{"formula": "NaYP2O7 (sodium yttrium pyrophosphate)", "sg": "P21, monoclinic", "xc": "r²SCAN", "highest phonon frequency [cm-1]": 1243, "highest longitudinal phonon frequency at gamma [cm-1]": 1242, "mean phonon frequency [cm-1]": 472, "Debye temperature of the mean phonon frequency [K]": 906, "widest phonon gap [cm-1]": 158, "zero point energy [meV/atom]": 87.8}
{"formula": "Ba5 Mn4 Nd8 O21", "sg": "I4/m, tetragonal", "xc": "r2SCAN+U", "highest phonon frequency [cm-1]": 590, "highest longitudinal phonon frequency at gamma [cm-1]": 580, "mean phonon frequency [cm-1]": 254, "Debye temperature of the mean phonon frequency [K]": 487, "widest phonon gap [cm-1]": 0, "zero point energy [meV/atom]": 47.2}